First-principles data

With r²SCAN on HSE06 geometries, we obtain for a pair made of an aluminum-on-hafnium substitution and a niobium-on-hafnium substitution in monoclinic HfO2 (charge +1, spin 1/2, about C1 symmetry, nucleus: Nb with 7 O at 1.94 to 2.27 Å, part of the defect, 4.04 Å from the atom with the most spin) (remark: transition-metal guests' couplings missed their lab check; a lower, rearranged state exists; in a test radical the isotropic part was over 25% off the all-electron value) an isotropic HFCC of niobium-93 of 0.87 MHz and a dipolar ⁹³Nb hyperfine coupling T (A∥ = A_iso + 2T) of 0.35 MHz.